Calculated properties

compound & case & method & remark & result \\
\hline
bare, unpassivated (110) RuAl & surface Al atom (bonded to 6 Ru and 2 Al, and to F of the adsorbate; level with the adsorbate-free surface's top heavy atom; one of 2 alike) beside reacted F2 (split into 2 × F (on Al and Ru)), areal coverage of 1.00 per square nanometer & r2SCAN+rVV10 & other products may be lower & smallest bond length d(Al–Ru) 2.49 angstrom; longest Al–Ru bond length 2.79 angstrom; minimum Al–Al bond length 2.86 angstrom; Al-Al bond length (max) 2.94 angstrom; interatomic distance of the Al-F bond (substrate to adsorbate) 1.76 angstrom \\
wurtzite GaN with Sc on 4.17% of the cation sites & stress-free, one quasi-random Ga46Sc2N48 cell & r2SCAN & not checked against measurements & static k value perpendicular to the c-axis at fixed strain 9.76; low-frequency dielectric constant for E ∥ c, clamped cell 10.88 \\
gas-phase oxidative addition Ir(MeCp) + CH4 → IrH(MeCp)(CH3) & - & transition-state theory with Eckart tunneling on PW6B95-D3(BJ)//ωB97X-D3(BJ) & the same calculation in ωB97M-V missed its lab check on rates; a lower saddle may exist; one step's saddle wasn't found in DFT; needs a change of spin, so may be far slower; overstated, as the saddle lies below the reactants; may be far slower at low pressure; strong spin-orbit coupling is left out & log₁₀ k_∞ at 100 °C (singlet PES, k_∞ in cm³ molec⁻¹ s⁻¹) -9.3; log₁₀ k_∞ at 200 °C (singlet PES, k_∞ in cm³ molec⁻¹ s⁻¹) -9.4; log₁₀ k_∞ at 300 °C (singlet PES, k_∞ in cm³ molec⁻¹ s⁻¹) -9.8; log₁₀ k_∞ at 400 °C (singlet PES, k_∞ in cm³ molec⁻¹ s⁻¹) -10.2 \\
amorphous multicomponent oxide with In, Ga and Zn cations in a mole ratio of 1:1:2 & In atom (with a share of the trapped electrons; neighbours O at 2.14, 2.15 and 2.26 Å; nearest metal Zn at 2.53 Å; 2.33 Å from the defect) at an O vacancy holding one H (charge -1; as H on metal; the missing O was bonded to 1 In, 1 Ga and 2 Zn; nearest metals Zn at 2.1 Å, In at 2.3 Å, Zn at 2.3 Å, Ga at 2.5 Å and Ga at 3.4 Å) & HSE06 ΔSCF on r2SCAN geometries & not checked against measurements; a learned potential made the glass; metals trap two of the electrons, and in HSE06 such forms are almost never as stable as charge +1; includes a lasting rearrangement of the glass; without the cell's charged background, about 0.2 eV higher per unit of positive charge & ΔBE(In 3d) relative to the In mean in the defect-free film -0.14 eV \\